beta-Ga2O3 [C2/m], Ta on Ga's site, on the Ga site with 6 O neighbours at a mean 2.00 Å, net spin 0 μB at charge +2 and 1 μB at charge +1 by hybrid DFT (HSE06) => transition level above valence band (+2/+1) 3.86 eV, transition level below conduction band (+2/+1) 0.35 eV
scandium atom replacing sulfur in a free-standing 2H-WS2 monolayer by r²SCAN+rVV10 (remark: not checked against measurements) => formation energy when neutral (from hcp Sc and α-S) 2.32 eV
Ge-doped Rh Σ5 (210)[001] symmetric tilt grain boundary (fcc), substitutional at the most open Rh site, one solute per 0.81 nm² by DFT (r2SCAN) (remark: this method missed its lab check) => segregation energy from a substitutional site in bulk Rh (negative if bound) 0.06 eV
reaction Si2Cl6* → 2 SiCl3* on Si-terminated C54-TiSi2(111) precovered with 3.3 (Cp) per nm², simulation cell of 1.82 nm² in the surface plane by optB88-vdW//rev-vdW-DF2 (remark: the same calculation in rev-vdW-DF2 missed its lab check on clean surfaces' barriers; only an estimate, as no saddle converged; the clean surface's cell may differ in width; the clean surface's value is doubtful; it binds differently on the clean surface) => energy of the transition state less that on the clean surface, both relative to the gas 1.19 eV
non-crystalline HfAl2O5 by HSE06 on r²SCAN+rVV10 cells (remark: a learned potential made the glass) => calculated gap with tail states 5.89 eV
the gas-phase protolysis W(CH3)6 + HBr → W(CH3)5Br + CH4 by CCSD(T)//ωB97X-D3(BJ) (remark: the same calculation in ωB97M-V missed its lab check on transition metals' reaction enthalpies) => reaction enthalpy at 298 K -156.5 kJ/mol
an O vacancy with added H near the interface of amorphous HfO2 on amorphous InGaZnO4, 6.3 Å into the amorphous InGaZnO4 from interface 1 by hybrid DFT (HSE06) (remark: one site in one model; includes a wider rearrangement of the stack; the passivant doesn't stay bonded at the defect; its depth differs with its charge; not checked against measurements) => binding energy (positive if bound) relative to a free H atom (Fermi level at the CBM of amorphous InGaZnO4) 2.90 eV
gas-phase oxidative addition of CH4 to RuCl2(CO)2 to form RuH(CH3)Cl2(CO)2 by transition-state theory with Eckart tunneling on CCSD(T)//ωB97X-D3(BJ) (remark: the same calculation in ωB97M-V missed its lab check on rates; a lower saddle may exist; may be far slower at low pressure; its basis overbinds saddles with such heavy atoms, so the barrier is probably too low) => log10 of the rate constant in cm³ molecule⁻¹ s⁻¹ (100 °C, high-pressure limit) -29.2, log10 of the rate constant in cm³ molecule⁻¹ s⁻¹ (200 °C, high-pressure limit) -25.8, log10 of the rate constant in cm³ molecule⁻¹ s⁻¹ (300 °C, high-pressure limit) -23.5, log10 of the rate constant in cm³ molecule⁻¹ s⁻¹ (400 °C, high-pressure limit) -21.8
amorphous Ga-Zn oxide (Ga:Zn = 5:1), O atom (bonded to 3 Ga at 1.83 to 1.94 Å), defect-free, quenched sample 8 by DFT (r2SCAN) (remark: such values missed their lab check; a learned potential made the glass; the sign means little, as η is near 1) => quadrupole coupling C_Q of ¹⁷O -5.23 MHz, field-gradient asymmetry η 0.91
6-atom Zn nanocluster on the Si(100)-(2×1) surface whose dimer atoms are each terminated by one H, not reacted with the substrate by DFT-PBEsol (remark: the same calculation in r2SCAN+rVV10 missed its lab check; a lower flat form between the capping groups may have been missed; a larger cell may hold a lower, longer shape; rests on an intact structure that is metastable against reacting with the surface; the flat form isn't level) => energy of the heaped or upright form less the flat-lying form -0.84 eV
interstitial O near the interface of SiO2 on Si0.75Ge0.25(001) strained to Si, 2.4 Å into the amorphous SiO2 from interface 1, bonded to 2 Si at charge 0, bonded to 2 Si at charge -2 by hybrid DFT (HSE06) (remark: one site in one model; the defect moves or rebonds away from this site; its depth differs with its charge; this method missed its lab check; includes rebonding) => mass-weighted displacement ΔQ between the charge states (0/-1) 13.4 amu^½ Å
the gas-phase dissociative electron attachment e⁻ + Sb(OH)(OiPr)2 → Sb(OH)(OiPr)⁻ + OiPr by B2GP-PLYP-D3(BJ)//ωB97X-D3(BJ) (remark: not checked against measurements) => thermochemical threshold energy at 0 K 2.31 eV